When Os₂ReWB₂ (P3m1) is calculated with r2SCAN, the shear modulus μ is 238 GPa and the elastic modulus (E) is 588 GPa.
We ran r2SCAN on pseudo-hollandite Cr₅RbSe₈ and found that its density is 5.25 g/cm3, its energy above the convex hull of competing phases is -19 meV atom⁻¹ and its E_coh per atom is 3.70 eV atom⁻¹.